Simulation summary

1. VS2 (P-3m1), sheet, 1 layer: SevenNet-l3i5 (machine-learned potential) (remark: doubtful: it includes the strain energy of another functional's geometry) E_form -0.85 eV atom⁻¹
2. Nb2W2MoS10, sheet: DFT (r2SCAN) theoretical widest band gap in the vicinity of the Fermi level 1.214 eV, theoretical energy of the lowest unoccupied state relative to the highest occupied state 0.000 eV